Simulation summary

Calculations on a free-standing (001) film of 6 cation layers cut from polar orthorhombic (Pca21) HfO2 (polar axis c, 1×2 cell, with 2 × (OH⁻ added on the positive face and H⁺ added on the negative face), doped with 2 N for O and 1 O vacancy per 52 Å² cell, dopants in the outermost cation layer at the polarization's positive face) with r2SCAN+rVV10 (remark: not checked against measurements; includes a lasting rearrangement of the host) yield an average cation coordination of N of 4, an average N bond length of 2.170 Å, an average Bader charge on the nitrogen atoms of -1.69 e, a mean number of cations bound to NH2 of 2, a mean bond length of NH2 of 2.27 Å and a mean Bader charge of NH2 of -0.61 e.